DFT results

1. ScAsO4 (scandium arsenate) in #82: DFT (r2SCAN) C33 26.17 GPa, C44 2.22 GPa, Poisson's ratio from the Hill-averaged bulk and shear moduli 0.215, aggregate compressional wave velocity V_P 2.724 km/s, transverse sound velocity v_t of the polycrystalline aggregate 1.640 km/s, elastic Debye temperature θ_D 191.2 K
2. In2AlAs3 in P3m1: DFT-LDA C33 121.9 GPa, C44 28.06 GPa, Poisson's ratio from the Hill-averaged bulk and shear moduli 0.285, empirical Vickers hardness estimate 4.837 GPa, aggregate compressional wave velocity V_P 4.539 km/s, transverse sound velocity v_t of the polycrystalline aggregate 2.489 km/s
3. Sn2GeSeTe2 in #164: BLYP C33 63.00 GPa, C44 35.23 GPa, Poisson's ratio from the Hill-averaged bulk and shear moduli 0.210, aggregate compressional wave velocity V_P 3.618 km/s, transverse sound velocity v_t of the polycrystalline aggregate 2.193 km/s, elastic Debye temperature θ_D 227.3 K
4. SrMgSi in #129: DFT (r2SCAN) C33 71.38 GPa, C44 34.74 GPa, Poisson's ratio from the Hill-averaged bulk and shear moduli 0.198, aggregate compressional wave velocity V_P 5.522 km/s, transverse sound velocity v_t of the polycrystalline aggregate 3.388 km/s, elastic Debye temperature θ_D 376.8 K
5. wurtzite GaAs in P63mc: DFT-LDA C33 163.7 GPa, C44 35.30 GPa, Poisson's ratio from the Hill-averaged bulk and shear moduli 0.259, empirical Vickers hardness estimate 6.606 GPa, aggregate compressional wave velocity V_P 4.996 km/s, transverse sound velocity v_t of the polycrystalline aggregate 2.851 km/s; vs experiment: GaAs (F-43m): Knoop hardness 750 kgf/mm² (300 K), longitudinal speed of sound 5.24 km/s, transverse speed of sound 3.35 km/s (300 K); GaAs (sphalerite, F-43m): Poisson's ratio 0.29
6. Sc2InN3 in #139: DFT (PBE) C33 300.6 GPa, C44 133.6 GPa
7. ordered Mg0.75Zn0.25O in #166: r2SCAN+rVV10 C33 361.5 GPa, C44 97.70 GPa
8. beta-magnesium arsenide: DFT (PBEsol) C33 94.40 GPa, C44 27.50 GPa, Poisson's ratio from the Hill-averaged bulk and shear moduli 0.300, aggregate compressional wave velocity V_P 5.104 km/s, transverse sound velocity v_t of the polycrystalline aggregate 2.728 km/s, elastic Debye temperature θ_D 328.8 K